- SrCa2Au (space group P4mm): DFT (PBEsol) mean density of states in a window of roughly ±0.4 eV centred on EF 0.878 states/eV per atom
- Sr2Pd2SiGe5 (space group Amm2): r2SCAN meta-GGA mean density of states in a window of roughly ±0.4 eV centred on EF 0.329 states/eV per atom, energy of mixing ΔE_mix (reference states: SrPdSi₃ and SrPdGe₃, both in space group I4mm) 2.300 meV per atom